Calculated properties

SevenNet-l3i5 (machine-learned potential) run on SrOsF6 (space group R-3) finished: energy of formation = -2.6 eV per atom
SevenNet-l3i5+D3(BJ) (machine-learned potential) run on C₆H₈In₂O₄ (space group P1̄) finished: energy of formation = -0.5 eV per atom
MACE-MPA-0 (machine-learned potential) run on Ag-Cu compound Ag₄Cu₅ (space group I4/mmm) finished: energy of formation = 0.0 eV per atom
GGA-PBEsol run on strontium niobium ruthenium oxide (Sr₈NbRuO₁₂) (space group R3̄) finished: energy of formation = -2.7 eV per atom